First-principles data

When the reaction RuCl* → Ru* + Cl* on Al-terminated RuAl(100) precovered with 5.6 CH3 per nm² (supercell area of 1.07 nm²) is calculated with rev-vdW-DF2, the Ru-Cl distance in the transition state (breaking bond) is 3.11 Å, the magnitude of the transition state's imaginary frequency (rigid slab) is 46 cm-1, the net Bader charge on the adsorbate in the transition state is -1.77 e and the zero-point correction to the forward barrier is -0.01 eV.

When RuCl2(CO)(ads) → RuCl(CO)(ads) + Cl(ads) on the Ru(0001) surface is calculated with rev-vdW-DF2 (remark: the saddle is mainly another motion than the bond's breaking), the Ru-Cl distance in the transition state (breaking bond) is 2.47 Å, the magnitude of the transition state's imaginary frequency (rigid slab) is 47 cm-1, the net Bader charge on the adsorbate in the transition state is -1.07 e and the zero-point correction to the forward barrier is -0.01 eV.